First-principles data

GFN1-xTB (tight binding) gives TiN (+3% shear, axes [001] and [110]) a strain energy per atom of 2.674 meV/atom and a shear stress component of 3.085 GPa.
GGA-PBE gives a 2D form of NbMoO4 (+3.6% in-plane biaxial strain) a strain energy per atom of 54.27 meV/atom and an average in-plane stress σ2D (+ tensile, − compressive) of 9.133 N/m.
PET-OMat-S (machine-learned potential) predicts that NdMn2Si2 [I4/mmm, tetragonal] (-1% uniaxial deformation along [001]) has a strain energy per atom of 0.608 meV/atom and a uniaxial normal stress (compression negative) of -1.234 GPa.
rigid-ion Morse (force field) predicts that alpha-quartz SiO2 [P3221, trigonal] (+1% uniaxial deformation along [1-100]) has a strain energy per atom of 0.301 meV/atom and a uniaxial normal stress (compression negative) of 0.720 GPa.